Calculated properties

According to harmonic transition-state theory on r2SCAN+rVV10//rev-vdW-DF2, SiI2* → SiI* + I* on the Si-terminated (10-11) surface of hexagonal MoSi2 (remark: the same calculation in rev-vdW-DF2 missed its lab check on barriers; the surface itself rearranges) has a log10 of the forward rate constant in s⁻¹ (200 °C) of 10.8, a log10 of the forward rate constant in s⁻¹ (300 °C) of 11.1, a log10 of the forward rate constant in s⁻¹ (400 °C) of 11.3 and a log10 of the backward rate constant in s⁻¹ (300 °C, per site at unit coverages) of 4.8.
According to harmonic transition-state theory on optB88-vdW//rev-vdW-DF2, the reaction Al(C2H5)2(Cp)* → Al(C2H5)2* + (Cp)* on Al/Cu-terminated η2-CuAl(001) (axes b < c < a) (remark: the same calculation in rev-vdW-DF2 missed its lab check on barriers; an adsorbate's ring lies on the surface, and has nearly left its metal) has a log10 of the forward rate constant in s⁻¹ (200 °C) of 9.8, a log10 of the forward rate constant in s⁻¹ (300 °C) of 10.4 and a log10 of the forward rate constant in s⁻¹ (400 °C) of 10.9.
At the harmonic transition-state theory on r2SCAN+rVV10//rev-vdW-DF2 level, the reaction Ru(cyclo[CCHCHCHCH])(Cp)* → Ru(Cp)* + cyclo[CCHCHCHCH]* on Al/Ru-terminated RuAl(110) (remark: the same calculation in rev-vdW-DF2 missed its lab check on barriers; an adsorbate's ring lies on the surface, and has nearly left its metal; the barrier may be too low, as DFT didn't follow the whole path; the slab's lower magnetic state isn't used) shows a log10 of the forward rate constant in s⁻¹ (200 °C) of 6.6, a log10 of the forward rate constant in s⁻¹ (300 °C) of 7.8 and a log10 of the forward rate constant in s⁻¹ (400 °C) of 8.6.
At the harmonic transition-state theory on r2SCAN+rVV10//rev-vdW-DF2 level, the reaction Al(CH3CH(CH2)CH3)Br2* → Al(CH3CH(CH2)CH3)Br* + Br* on Al-terminated D023-ZrAl3(110) (remark: the same calculation in rev-vdW-DF2 missed its lab check on barriers) shows a log10 of the forward rate constant in s⁻¹ (200 °C) of 11.9, a log10 of the forward rate constant in s⁻¹ (300 °C) of 12.0, a log10 of the forward rate constant in s⁻¹ (400 °C) of 12.0, a log10 of the backward rate constant in s⁻¹ (300 °C, per site at unit coverages) of 10.6 and a log10 of the reaction probability per collision from the gas (300 °C) of 0.0.
According to harmonic transition-state theory on rev-vdW-DF2, the reaction Ni(iPr-amd)2* → Ni(iPr-amd)* + iPr-amd* on Al/Ni-terminated NiAl(110) precovered with 8.5 H per nm² (1.64 nm² cell, iPr-amd: N,N'-diisopropylacetamidinate) (remark: this method missed its lab check on clean surfaces' barriers; the barrier may be far too high, as the path may not begin at the reactant's lowest pose; the surface itself rearranges; DFT didn't follow the whole path; may be too fast, as any rise to the separated fragments isn't counted) has a log10 of the forward rate constant in s⁻¹ (200 °C) of 6.7, a log10 of the forward rate constant in s⁻¹ (300 °C) of 7.7 and a log10 of the forward rate constant in s⁻¹ (400 °C) of 8.4.
According to harmonic transition-state theory on rev-vdW-DF2, the step Al(CH3)2Cl2* → Al(CH3)Cl2* + CH3* on the θ phase of CuAl2, (101) facet, Al/Cu-terminated (remark: this method missed its lab check on barriers; DFT didn't follow the whole path) has a log10 of the forward rate constant in s⁻¹ (200 °C) of 4.5, a log10 of the forward rate constant in s⁻¹ (300 °C) of 5.8, a log10 of the forward rate constant in s⁻¹ (400 °C) of 6.8 and a log10 of the backward rate constant in s⁻¹ (300 °C, per site at unit coverages) of 2.6.
According to harmonic transition-state theory on optB88-vdW//rev-vdW-DF2, CHCHC(ads) → CHC(ads) + CH(ads) on O-covered Ir(211), initial O coverage 5.5 atoms nm⁻² (1.09 nm² cell) (remark: the same calculation in rev-vdW-DF2 missed its lab check on clean surfaces' barriers) has a log10 of the forward rate constant in s⁻¹ (200 °C) of -2.1, a log10 of the forward rate constant in s⁻¹ (300 °C) of 0.6, a log10 of the forward rate constant in s⁻¹ (400 °C) of 2.5 and a log10 of the backward rate constant in s⁻¹ (300 °C, per site at unit coverages) of -2.3.
At the harmonic transition-state theory on rev-vdW-DF2 level, the surface reaction CH3OH_ads → CH2OH_ads + H_ads on single-crystal Rh(100) (remark: this method missed its lab check on barriers) shows a log10 of the forward rate constant in s⁻¹ (200 °C) of 8.1, a log10 of the forward rate constant in s⁻¹ (300 °C) of 8.7, a log10 of the forward rate constant in s⁻¹ (400 °C) of 9.1, a log10 of the backward rate constant in s⁻¹ (300 °C, per site at unit coverages) of 6.4 and a log10 of the reaction probability per collision from the gas (300 °C) of -1.7.
At the harmonic transition-state theory on optB88-vdW//rev-vdW-DF2 level, bond scission in Si2H6* yielding SiH3SiH2* + H* on Si-terminated NbSi2(10-12) after adsorption of an additional 13.7 Si atoms nm⁻² (1.53 nm² cell) (remark: the same calculation in rev-vdW-DF2 missed its lab check on clean surfaces' barriers; the layer has a lower arrangement that the search missed) shows a log10 of the forward rate constant in s⁻¹ (200 °C) of 4.2, a log10 of the forward rate constant in s⁻¹ (300 °C) of 5.5, a log10 of the forward rate constant in s⁻¹ (400 °C) of 6.4, a log10 of the backward rate constant in s⁻¹ (300 °C, per site at unit coverages) of -2.3 and a log10 of the reaction probability per collision from the gas (300 °C) of -5.1.
According to harmonic transition-state theory on r2SCAN+rVV10//rev-vdW-DF2, the surface reaction HCHO* → HCO* + H* over Ru(0001) at a chd coverage of 1.9 per nm² (1.59 nm² cell, chd: 1,3-cyclohexadiene) (remark: the same calculation in rev-vdW-DF2 missed its lab check on clean surfaces' barriers) has a log10 of the forward rate constant in s⁻¹ (200 °C) of 13.0, a log10 of the forward rate constant in s⁻¹ (300 °C) of 13.1 and a log10 of the forward rate constant in s⁻¹ (400 °C) of 13.1.
According to harmonic transition-state theory on RPBE//rev-vdW-DF2, cleavage of AlCl3* into AlCl2* and Cl* on IrAl(110) with Al/Ir termination and 7.8 preadsorbed Cl per nm² (1.02 nm² cell) (remark: an adsorbed state may be short-lived; it may split as it lands; the layer rearranges into a higher form than its reference, and a lower one may exist; only an estimate, as no saddle converged; may be too fast, as any rise to the separated fragments isn't counted; the reactant is unbound in this method, so this means little) has a log10 of the forward rate constant in s⁻¹ (200 °C) of 8.5, a log10 of the forward rate constant in s⁻¹ (300 °C) of 9.2 and a log10 of the forward rate constant in s⁻¹ (400 °C) of 9.7.
At the harmonic transition-state theory on RPBE//rev-vdW-DF2 level, the reaction HI* → H* + I* on Mo(321) precovered with 6.3 I per nm² (1.11 nm² cell) (remark: an adsorbed state may be short-lived; the reactant is unbound in this method, so this means little) shows a log10 of the forward rate constant in s⁻¹ (200 °C) of 12.2, a log10 of the forward rate constant in s⁻¹ (300 °C) of 12.3 and a log10 of the forward rate constant in s⁻¹ (400 °C) of 12.4.